DFT results

## Ti₂FeIr₂PdAl₂ [P4̄m2], +1% biaxial strain in the (001) plane
r²SCAN results
calculated band-gap energy: 0.0 eV